Calculated properties

Formula, Symmetry, Method, Largest lasting magnetic moment of any d shell in the paramagnetic regime [μB], Largest instantaneous d-shell magnetic moment [μB], Effective mass enhancement
ZrNbC₂, P3̄m1, PBEsol+DMFT, 0.077, 1.658, 1.040